DFT results

Ba2PN3 (P-1)
functional: r2SCAN
shortest P–N distance: 1.62 Å
shortest Ba–N distance: 2.70 Å

LiFeAs (P4/nmm)
functional: r2SCAN
shortest Fe–As distance: 2.45 Å
shortest Li–As distance: 2.66 Å

scheelite-type HfSiO₄
functional: r2SCAN
shortest Si–O distance: 1.65 Å
shortest Hf–O distance: 2.13 Å

Pt₂Eu (Fd3̄m)
functional: r2SCAN
dNN(Pt–Pt): 2.74 Å
shortest Eu–Pt distance: 3.21 Å

AlCsO₂ (Fd3̄m)
functional: r2SCAN
shortest Al–O distance: 1.76 Å
shortest Cs–O distance: 3.37 Å

Ba3Sc(CO3)F7 (Cmcm)
functional: r2SCAN
shortest C–O distance: 1.26 Å
shortest Sc–F distance: 2.06 Å
shortest Ba–F distance: 2.57 Å

Ba3Rh2RuO9 (R3m)
functional: r2SCAN
shortest Ru–O distance: 1.94 Å
shortest Rh–O distance: 2.00 Å
shortest Ba–O distance: 2.86 Å

V₃SnO₈ (Cm)
functional: r2SCAN+U
shortest V–O distance: 1.64 Å
shortest Sn–O distance: 1.97 Å

BaSr2Te3 (P-3m1)
functional: r2SCAN+rVV10
shortest Sr–Te distance: 3.35 Å
shortest Ba–Te distance: 3.47 Å

TiVF6 (Fm-3m)
functional: r2SCAN+U
shortest Ti–F distance: 1.89 Å
shortest V–F distance: 2.03 Å

CdPrSbO (P4/nmm)
functional: r2SCAN
shortest Pr–O distance: 2.42 Å
shortest Cd–Sb distance: 2.91 Å

Ba(BrO₃)₂·H₂O (C2/c)
functional: r2SCAN
shortest H–O distance: 0.97 Å
shortest Br–O distance: 1.65 Å
shortest Ba–O distance: 2.70 Å

MgIn2Se2S2 (R-3m)
functional: r2SCAN+rVV10
shortest In–S distance: 2.38 Å
shortest In–Se distance: 2.62 Å
shortest Mg–S distance: 2.63 Å

Ca₂NH (Fd3̄m)
functional: r2SCAN
shortest Ca–N distance: 2.40 Å
shortest Ca–H distance: 2.64 Å

YPS (Pnma)
functional: r2SCAN
dNN(P–P): 2.24 Å
shortest Y–S distance: 2.74 Å

MgLa₆Ge₂S₁₄ (P3)
functional: r2SCAN
shortest Ge–S distance: 2.18 Å
shortest Mg–S distance: 2.63 Å
shortest La–S distance: 2.88 Å